Computed values

Compound, Symmetry, Method, Remark, Formation energy [eV/atom]
TlHF2, "P6_3/mmc, #194", HSE06, -, -1.77
Ir4MgZnTi2, "I4/mmm, #139", MS1, -, -0.70
W4Ni3, "P6/mmm, #191", r2SCAN+rVV10, -, 0.10
C10H6Cl2CuI4N2, "P-1, #2", vdW-DF-C09, doubtful: it includes the strain energy of another functional's geometry, 0.00
NaTl2TaSe4, I-42m, rVV10, doubtful: it includes the strain energy of another functional's geometry, -0.69
PbSn4Se5, I4/m, PET-OMat-S (machine-learned potential), -, -0.46
Cd4OTe3, "P3m1, #156", HSE06, -, -0.51
Ti2CoZn, P4/mmm, r2SCAN+rVV10, -, -0.23
K3SiCl7, P4/mbm, PBEsol, -, -1.62
BaCuCrF6, "C2, #5", r2SCAN, -, -3.00
BaSrCa2As2O, I4mm, MACE-MPA-0+D3(BJ) (machine-learned potential), -, -1.84
HfV3C3Si, R3m, mBEEF, doubtful: it includes the strain energy of another functional's geometry, -0.53
MgZn4S2Se3, "R3m, #160", PET-OMat-S (machine-learned potential), -, -0.86
HfTaF6, "Fm-3m, #225", PBEsol, "doubtful: a missing or small moment may come from starting with too little spin, or none", -2.82
Co3CuInSn, "P3m1, #156", N12, -, -0.07
InSc2CSn, "P4/mmm, #123", PET-OMAD-S (machine-learned potential), -, -0.39